First-principles data

rev-vdW-DF2 gives the band of the symmetric Si-Cl stretch of Cl bonded to Si (mixed with the skeletal bend at SiH bonded to C and two Cl; one mode per cell) at the reacting site after the step SiH2Cl2(g) → SiHCl2* + H* (at the two atoms of one dimer (bare Si and bare C)) on clean Si(001)-2×1 (2.4 nm² cell) (remark: the product may have lower forms) an average length of the stretching bonds of 2.071 Å.

rev-vdW-DF2 predicts that the band of the symmetric C-H stretch of CH2 bonded to two C (one mode per cell) at the reacting site after the step O-H* + Si(nPr)(OMe)3 → O-Si(nPr)(OMe)2* + MeOH on α-cristobalite SiO2(101) with a single-silanol density of 4.9 nm⁻² (1.6 nm² cell) (remark: the product may have lower forms) has an average length of the stretching bonds of 1.104 Å.

rev-vdW-DF2 predicts that the band of the N-C stretch of CH2 bonded to C and N (mixed with the rock of CH3 bonded to C; the 3rd highest in wavenumber of 3 such; one mode per cell) at the reacting site after the step Hf(NEtMe)4 → Hf(NEtMe)3* + NEtMe* on bare β-Si3N4(0001) (1.5 nm² cell) (remark: the product may have lower forms) has an average length of the stretching bonds of 1.513 Å.